TaPt2S2Se4 (Cm)
functional: r²SCAN+D3(BJ)
cell length a: 12.95 angstrom
b-axis lattice constant: 3.582 angstrom
c: 8.313 angstrom
ρ_calc: 8.485 g/cc
mean nearest-neighbour distance: 2.457 angstrom
∠(a, c) of the conventional cell: 105.1 degrees

NbSeO5 (P1), Bi(Nb) (6-fold site), sublattice concentration 1/4
functional: r²SCAN+rVV10
substitution energy: 7.32 eV

Sr2LaRh4Sb3 (C222)
functional: PBEsol
cell length a: 6.426 angstrom
b-axis lattice constant: 6.441 angstrom
c: 10.94 angstrom

ScAuGa (P-6m2), Cd(Ga), sublattice concentration 1/12
functional: PBEsol
remark: doubtful
substitution energy: 1.00 eV